DFT results

According to r²SCAN+rVV10, Bi₄ScYLa₂ [P2/m] has a R at λ = 450 nm of 43 %, a R at λ = 550 nm of 41 %, a R at λ = 633 nm of 42 % and a R at λ = 650 nm of 42 %.
At the r²SCAN level, Mg$_{4}$Pd$_{7}$Si$_{6}$ [Im$\bar{3}$m] shows a R at λ = 450 nm of 58 %, a R at λ = 550 nm of 66 %, a R at λ = 633 nm of 67 % and a R at λ = 650 nm of 66 %.